First-principles data

Task: estimate the RPBE//rev-vdW-DF2 result for CHCHCCHCH(ads) → CHCHCCH(ads) + CH(ads) on Mo(110) (remark: not checked against measurements).
Answer: surface reaction energy ΔE, each adsorbate in its own cell -0.72 eV

Task: estimate the r2SCAN with HSE06 band edges result for interstitial H in β-Si3N4 in P63/m (with the pure elements as reservoirs) (remark: a lower state may be missing; not checked against measurements).
Answer: defect formation energy with E_F halfway between the VBM and CBM 1.48 eV and preferred defect charge q with the electron chemical potential at mid-gap 1 e